Computed values

MnHg2Ge2 (Fmmm) by vdW-DF-C09 (remark: not the ground state) → formation enthalpy 0.0 eV per atom
L12-ordered Pt3Ni by PET-OMat-S (machine-learned potential) → formation enthalpy -0.1 eV per atom
Ga2NCl (No. 156) by GGA-PBE (remark: doubtful: it includes the strain energy of another functional's geometry) → formation enthalpy -0.3 eV per atom
hafnium zirconium selenide Hf3ZrSe8 (No. 111) by SevenNet-0 (machine-learned potential) → formation enthalpy -1.2 eV per atom
CaSrTi2O6 (P4mm) by GGA-PBE → formation enthalpy -3.1 eV per atom
LaBiAl2O6 (R32) by GGA-PBEsol (remark: doubtful: it includes the strain energy of another functional's geometry) → formation enthalpy -2.9 eV per atom
HfZrSe4 (Pc) by GGA-PBEsol → formation enthalpy -1.2 eV per atom
ZnSiO3 (Imm2) by SevenNet-0 (machine-learned potential) → formation enthalpy -2.1 eV per atom [measured: ZnSiO3 (orthorhombic, Pbca): formation enthalpy = -1232 kJ/mol]
InGa3Te4 (P3m1) by SevenNet-l3i5+D3(BJ) (machine-learned potential) → formation enthalpy -0.3 eV per atom
magnesium zinc manganese oxide MgZnMn3O8 (No. 186) by PBE+U → formation enthalpy -2.1 eV per atom
strontium ruthenium tantalum oxide Sr2RuTaO6 (No. 123) by MACE-MPA-0 (machine-learned potential) → formation enthalpy -2.6 eV per atom
KBa2PCl2 (P-6m2) by GGA-PBE → formation enthalpy -1.7 eV per atom
aluminum titanium oxide AlTiO3 (No. 156) by GGA-PBE (remark: doubtful: it includes the strain energy of another functional's geometry) → formation enthalpy -2.8 eV per atom
titanium tungsten aluminum carbide Ti3W3Al2C4 (No. 156) by GGA-PBE (remark: doubtful: it includes the strain energy of another functional's geometry) → formation enthalpy -0.4 eV per atom
gold gallium telluride AuGaTe2 (No. 187) by PBE+D3(BJ) → formation enthalpy 0.1 eV per atom
YSiGeNbO8 (No. 119) by LDA → formation enthalpy -3.0 eV per atom
ReSnSSe3 (No. 156) by LDA (remark: doubtful: it includes the strain energy of another functional's geometry) → formation enthalpy -0.1 eV per atom
W3GeSi5 (Imm2) by GGA-PBEsol (remark: doubtful: it includes the strain energy of another functional's geometry) → formation enthalpy -0.4 eV per atom
CuGaF4 (Cmmm) by MS2 (remark: doubtful: it includes the strain energy of another functional's geometry) → formation enthalpy -1.8 eV per atom
Cd3HgS3Se (No. 156) by GGA-PBE → formation enthalpy -0.5 eV per atom
GaIn2P2Sb (No. 156) by PET-OMAD-S (machine-learned potential) → formation enthalpy -0.1 eV per atom
cubic ZrPbO3 (No. 221) by vdW-DF-C09 → formation enthalpy -2.7 eV per atom
molybdenum rhenium telluride MoReTe4 (No. 187) by PBE+D3(BJ) → formation enthalpy 0.0 eV per atom
AsGa2N3 (No. 44) by MACE-MPA-0+D3(BJ) (machine-learned potential) (remark: doubtful: it relaxed to a cell whose proportions differ from the given one's by over 8%) → formation enthalpy 0.0 eV per atom